DFT results

| Formula | Space group | Case | Functional | Result |
|---|---|---|---|---|
| Ag<sub>2</sub>HgGeS<sub>3</sub>Te | Cm, #8 | under biaxial strain of +3% in the (001) plane, other dimensions fixed | r²SCAN0 | total energy per atom referenced to zero strain 14.22 meV per atom; avg. in-plane stress (+ = tension) 2.866 GPa |
| PbTe | P6<sub>3</sub>/mmc, #194 | +1.6% [11-20] uniaxial strain | SevenNet-l3i5 (machine-learned potential) | total energy per atom referenced to zero strain 0.940 meV per atom; σ (uniaxial, tension positive) 0.529 GPa |